Simulation summary

Formula, Symmetry, Method, Remark, Mixing enthalpy with respect to Pmm2 Ba4Zn3Al and Pmm2 Ba4Ag3Al [meV per atom]
Ba4ZnAg2Al, Pmm2, PET-OMat-S (machine-learned potential), doubtful: the cell and its end members may not have kept one structure, 2.715